First-principles data

Al₅Ni₂Pt₂Ru [P4mm] | optB86b-vdW | density of states within about 0.4 eV of the Fermi energy 0.391 states/eV per atom
Rh₆VTi₅ [Immm], (001) surface, 18.1 Å thick film | PBEsol | work function φ 4.40 eV
Hg₂CdSe₂Te [Cmc2₁], (100) surface, 6.6 Å thick film | r2SCAN | electron affinity χ 4.01 eV
C15 Rh₂Yb | PBEsol | length of lattice vector a 7.408 Å; vs experiment: a = 7.432 Å (MgCu2 type (C15))